Calculated properties

r2SCAN+rVV10 predicts that the reaction H2S(g) → SH* + H* (dissociative adsorption; SH goes to the Ga atom and H to the As atom) at two bonded surface atoms (bare Ga and bare As) on GaAs(110) clean surface (1.35 nm² supercell) has a length of the new S-Ga bond in the product of 2.23 Å and a length of the new H-As bond in the product of 1.51 Å.